With LAK on r²SCAN geometries, we obtain for an In atom (bonded to 5 O; to 6 O without the defect; 3.98 Å from the defect) at an O vacancy (charge 0; the missing O was bonded to 2 In and 1 Ga; nearest metals Ga at 1.5 Å, In at 1.9 Å, In at 2.4 Å, In at 3.2 Å and Ga at 3.3 Å) in amorphous indium gallium oxide with an atomic In:Ga ratio of 2:1 (remark: such values missed their lab check, which had only other elements; a learned potential made the glass) a ¹¹⁵In quadrupole coupling C_Q (eQV_zz/h) of 256 MHz.